First-principles data

When wurtzite AlN with 50% Sc on the cation sublattice (stress-free, one quasi-random Al24Sc24N48 cell, single domain) is calculated with hybrid DFT (HSE06), the piezoelectric tensor component e33 is 3.91 C/m², the piezoelectric tensor component e31 is -0.90 C/m², the piezoelectric tensor component e15 is -0.11 C/m² and the e31,f piezoelectric coefficient of a substrate-clamped film is -5.47 C/m². We ran DFT-PBEsol on wurtzite GaN with 8.33% In on the cation sublattice ((0001) film at -3% biaxial strain, one quasi-random Ga44In4N48 cell, single domain) (remark: not checked against measurements) and found that its piezoelectric tensor component e33 is 0.48 C/m², its piezoelectric tensor component e31 is -0.74 C/m², its piezoelectric tensor component e15 is -0.47 C/m² and its e31,f piezoelectric coefficient of a substrate-clamped film is -0.86 C/m². We ran r2SCAN+rVV10 on hexagonal wurtzite AlN containing lanthanum on 8.33% of cation sites, arranged as whole columns along [0001] (stress-free, Al44La4N48 cell, single domain) (remark: not checked against measurements) and found that its piezoelectric tensor component e33 is 1.03 C/m², its piezoelectric tensor component e31 is -0.50 C/m², its piezoelectric tensor component e15 is -0.49 C/m² and its e31,f piezoelectric coefficient of a substrate-clamped film is -0.76 C/m². We ran DFT (LDA) on polar orthorhombic (Pca21) HfO2 with Ca on 3.12% of the cation sites and compensating vacancies on 1.56% of the O sites (stress-free, one quasi-random Hf31CaO63 cell, single domain, axis 1 the long one and 3 along the polarization as counted from fluorite) (remark: not checked against measurements) and found that its piezoelectric tensor component e33 is -1.36 C/m², its piezoelectric tensor component e31 is -1.05 C/m², its piezoelectric tensor component e32 is -1.35 C/m², its piezoelectric tensor component e15 is -0.13 C/m² and its piezoelectric tensor component e24 is 0.66 C/m². We ran DFT (r2SCAN) on wurtzite ZnO with 66.7% Mg on the cation sublattice (stress-free, one quasi-random Mg32Zn16O48 cell, single domain) (remark: not checked against measurements) and found that its piezoelectric tensor component e33 is 1.59 C/m², its piezoelectric tensor component e31 is -0.65 C/m², its piezoelectric tensor component e15 is -0.43 C/m² and its e31,f piezoelectric coefficient of a substrate-clamped film is -1.60 C/m². When Pca2₁ HfO2 with 6.25% Sm on cation sites, compensated by vacancies on 1.56% of O sites (stress-free, one quasi-random Hf30Sm2O63 cell, single domain, axis 1 the long one and 3 along the polarization as counted from fluorite) is calculated with hybrid DFT (HSE06) (remark: not checked against measurements), the piezoelectric tensor component e33 is -1.32 C/m², the piezoelectric tensor component e31 is -1.76 C/m², the piezoelectric tensor component e32 is -1.42 C/m², the piezoelectric tensor component e15 is -0.31 C/m² and the piezoelectric tensor component e24 is 0.50 C/m². When wurtzite AlN with 8.33% Lu on the cation sublattice ((0001) film at +2% biaxial strain, one quasi-random Al44Lu4N48 cell, single domain) is calculated with DFT (r2SCAN) (remark: not checked against measurements), the piezoelectric tensor component e33 is 2.09 C/m², the piezoelectric tensor component e31 is -0.52 C/m², the piezoelectric tensor component e15 is -0.16 C/m² and the e31,f piezoelectric coefficient of a substrate-clamped film is -1.34 C/m². We ran DFT-PBEsol on wz-GaN:Ca,Ti with 16.7% Ca and 16.7% Ti as percentages of all cation sites (stress-free, one quasi-random Ga32Ca8Ti8N48 cell, single domain) (remark: not checked against measurements) and found that its piezoelectric tensor component e33 is 1.15 C/m², its piezoelectric tensor component e31 is -0.47 C/m², its piezoelectric tensor component e15 is -0.27 C/m² and its e31,f piezoelectric coefficient of a substrate-clamped film is -1.00 C/m². When wurtzite Al0.75Sc0.25N with 16.7% Gd on the cation sublattice (stress-free, one quasi-random Al28Sc12Gd8N48 cell, single domain) is calculated with DFT (LDA) (remark: not checked against measurements), the piezoelectric tensor component e33 is 2.64 C/m², the piezoelectric tensor component e31 is -0.77 C/m², the piezoelectric tensor component e15 is -0.35 C/m² and the e31,f piezoelectric coefficient of a substrate-clamped film is -2.63 C/m². When wurtzite GaN with 8.33% La on the cation sublattice ((0001) film at 0% biaxial strain, one quasi-random Ga44La4N48 cell, single domain) is calculated with DFT-PBEsol (remark: not checked against measurements), the piezoelectric tensor component e33 is 0.93 C/m², the piezoelectric tensor component e31 is -0.49 C/m², the piezoelectric tensor component e15 is -0.36 C/m² and the e31,f piezoelectric coefficient of a substrate-clamped film is -0.78 C/m². We ran DFT (r2SCAN) on Ce-substituted Pca2₁ ZrO2, 12.5% of cation sites ((111) film at +2% biaxial strain, one quasi-random Zr28Ce4O64 cell, single domain, axis 1 the long one and 3 along the polarization as counted from fluorite) (remark: not checked against measurements) and found that its piezoelectric tensor component e33 is -1.60 C/m², its piezoelectric tensor component e31 is -2.98 C/m², its piezoelectric tensor component e32 is -2.11 C/m², its piezoelectric tensor component e15 is -0.41 C/m² and its piezoelectric tensor component e24 is 0.71 C/m². When wurtzite Al0.75Sc0.25N with 8.33% B on the cation sublattice ((0001) film at -3% biaxial strain, one quasi-random Al32Sc12B4N48 cell, single domain) is calculated with DFT (r2SCAN) (remark: not checked against measurements), the piezoelectric tensor component e33 is 1.40 C/m², the piezoelectric tensor component e31 is -0.67 C/m², the piezoelectric tensor component e15 is -0.53 C/m² and the e31,f piezoelectric coefficient of a substrate-clamped film is -1.23 C/m². We ran DFT (r2SCAN) on wurtzite ZnO with Y on 8.33% of the cation sites and compensating vacancies on 4.17% of the cation sites (stress-free, one quasi-random Zn42Y4O48 cell, single domain) (remark: not checked against measurements; functionals disagree widely) and found that its piezoelectric tensor component e33 is 0.95 C/m². When polar orthorhombic (Pca21) ZrO2 with La on 6.25% of the cation sites and compensating vacancies on 1.56% of the O sites (stress-free, one quasi-random Zr30La2O63 cell, single domain, axis 1 the long one and 3 along the polarization as counted from fluorite) is calculated with DFT (r2SCAN) (remark: not checked against measurements), the piezoelectric tensor component e33 is -1.49 C/m², the piezoelectric tensor component e31 is -1.92 C/m², the piezoelectric tensor component e32 is -1.91 C/m², the piezoelectric tensor component e15 is -0.37 C/m² and the piezoelectric tensor component e24 is 0.67 C/m². When Ce-substituted Pca2₁ Hf0.25Zr0.75O2, 6.25% of cation sites (stress-free, one quasi-random Zr23Hf7Ce2O64 cell, single domain, axis 1 the long one and 3 along the polarization as counted from fluorite) is calculated with DFT-PBEsol (remark: not checked against measurements), the piezoelectric tensor component e33 is -1.59 C/m², the piezoelectric tensor component e31 is -1.50 C/m², the piezoelectric tensor component e32 is -1.70 C/m², the piezoelectric tensor component e15 is -0.21 C/m² and the piezoelectric tensor component e24 is 0.74 C/m². We ran hybrid DFT (HSE06) on wurtzite AlN doped with Be on 18.8% of cation sites and charge-compensated by vacancies on 6.25% of the N sites (stress-free, one quasi-random Al39Be9N45 cell, single domain) (remark: not checked against measurements) and found that its piezoelectric tensor component e33 is 1.39 C/m², its piezoelectric tensor component e31 is -0.50 C/m², its piezoelectric tensor component e15 is -0.24 C/m² and its e31,f piezoelectric coefficient of a substrate-clamped film is -0.94 C/m². When wurtzite-type GaN doped with beryllium on 8.33% of the cation sites and oxygen on 8.33% of the anion sites (stress-free, one quasi-random Ga44Be4N44O4 cell, single domain) is calculated with hybrid DFT (HSE06) (remark: not checked against measurements), the piezoelectric tensor component e33 is 1.00 C/m², the piezoelectric tensor component e31 is -0.03 C/m², the piezoelectric tensor component e15 is -0.14 C/m² and the e31,f piezoelectric coefficient of a substrate-clamped film is -0.24 C/m². When charge-compensated Al/Ga co-doped polar orthorhombic ZrO2 (Pca2_1) with Al on 3.12% and Ga on 3.12% of cation sites and vacancies on 1.56% of O sites (stress-free, one quasi-random Zr30AlGaO63 cell, single domain, axis 1 the long one and 3 along the polarization as counted from fluorite) is calculated with hybrid DFT (HSE06) (remark: not checked against measurements; functionals disagree widely), the piezoelectric tensor component e33 is -1.07 C/m². We ran r2SCAN+rVV10 on Y-doped wurtzite AlN with Y on 16.7% of cation sites, filling adjacent (0001) planes one after another (stress-free, Al40Y8N48 cell, single domain) (remark: not checked against measurements) and found that its piezoelectric tensor component e33 is 1.32 C/m², its piezoelectric tensor component e31 is -0.44 C/m², its piezoelectric tensor component e15 is -0.64 C/m² and its e31,f piezoelectric coefficient of a substrate-clamped film is -0.93 C/m². We ran DFT (r2SCAN) on wurtzite-type AlN doped with magnesium on 2.08% of the cation sites and oxygen on 2.08% of the anion sites (stress-free, one quasi-random Al47MgN47O cell, single domain) (remark: not checked against measurements) and found that its piezoelectric tensor component e33 is 1.48 C/m², its piezoelectric tensor component e31 is -0.58 C/m², its piezoelectric tensor component e15 is -0.30 C/m² and its e31,f piezoelectric coefficient of a substrate-clamped film is -1.00 C/m². When wurtzite AlN with La on 33.3% of the cation sites ((0001) film at +1% biaxial strain, one quasi-random Al32La16N48 cell, single domain) is calculated with DFT (LDA) (remark: not checked against measurements), the piezoelectric tensor component e33 is 1.48 C/m², the piezoelectric tensor component e31 is -0.85 C/m², the piezoelectric tensor component e15 is -0.82 C/m² and the e31,f piezoelectric coefficient of a substrate-clamped film is -1.53 C/m². We ran r2SCAN+rVV10 on polar orthorhombic (Pca21) ZrO2 with Gd on 3.12% of the cation sites, Ga on 3.12% of the cation sites and compensating vacancies on 1.56% of the O sites (stress-free, one quasi-random Zr30GdGaO63 cell, single domain, axis 1 the long one and 3 along the polarization as counted from fluorite) (remark: not checked against measurements) and found that its piezoelectric tensor component e33 is -1.35 C/m², its piezoelectric tensor component e31 is -1.01 C/m², its piezoelectric tensor component e32 is -1.70 C/m², its piezoelectric tensor component e15 is -0.08 C/m² and its piezoelectric tensor component e24 is 0.85 C/m². We ran r2SCAN+rVV10 on wurtzite GaN with Ca on 16.7% of the cation sites and Hf on 16.7% of the cation sites ((0001) film at +2% biaxial strain, one quasi-random Ga32Ca8Hf8N48 cell, single domain) (remark: not checked against measurements) and found that its piezoelectric tensor component e33 is 1.90 C/m², its piezoelectric tensor component e31 is -0.38 C/m², its piezoelectric tensor component e15 is -0.17 C/m² and its e31,f piezoelectric coefficient of a substrate-clamped film is -1.41 C/m². We ran DFT (LDA) on the polar o-phase of Hf0.5Zr0.5O2 (Pca2₁) ((001) film at -1% biaxial strain, one quasi-random Hf16Zr16O64 cell, single domain, axis 1 the long one and 3 along the polarization as counted from fluorite) (remark: not checked against measurements) and found that its piezoelectric tensor component e33 is -1.34 C/m², its piezoelectric tensor component e31 is -0.93 C/m², its piezoelectric tensor component e32 is -1.54 C/m², its piezoelectric tensor component e15 is -0.08 C/m² and its piezoelectric tensor component e24 is 0.81 C/m².